{"formula": "non-crystalline Si–Ba–O–N (28.3 at.% Si, 15.3 at.% Ba, 25.4 at.% O and 31 at.% N)", "xc": "r²SCAN+rVV10", "remark": "a learned potential made the glass", "Cahill–Pohl κ_min at 300 K [W/(m·K)]": 0.91, "Cahill minimum lattice thermal conductivity κ_min at high temperature [W/(m·K)]": 1.0, "longitudinal sound velocity vl [km s⁻¹]": 5.33, "transverse speed of sound [km s⁻¹]": 2.96}